With HSE06 on r²SCAN geometries, we obtain for a Zn atom (bonded to 3 O; 3.21 Å from the defect) at an O vacancy holding two H (charge 0; as two H on metals; the missing O was bonded to 1 In, 1 Ga and 1 Zn; nearest metals Ga at 1.7 Å, Zn at 1.8 Å, In at 2.7 Å, Zn at 2.8 Å and In at 3.5 Å) in low-density amorphous InGaZnO4 (5.24 g/cm³) (remark: such values missed their lab check; a learned potential made the glass) a quadrupole coupling C_Q of ⁶⁷Zn of 53.0 MHz.